Within r2SCAN shifted to the HSE06 gap, Sn2MnNa2S6 (space group C2/m, monoclinic) is found to have a n_∞ of 2.36, an optical dielectric constant of 5.58, a 589 nm refractive index of 2.53, a double refraction at long wavelengths of 0.208, an optical birefringence at 589 nm of 0.316 and a direct-transition absorption onset at α = 1 × 10⁴ cm⁻¹ of 1.99 eV.
Within DFT-r2SCAN, Hf6NiTe2 (space group P-62m) (remark: metallic, and in good metals electrons carry most of the heat) is found to have a B/G of 1.88, a speed of sound (longitudinal) of 4.24 km s⁻¹, a transverse sound velocity of 2.36 km s⁻¹, a Debye sound velocity v_D of 2.63 km s⁻¹, a Debye temp. of 287 K and a minimum lattice contribution to the thermal conductivity of 0.67 W/mK.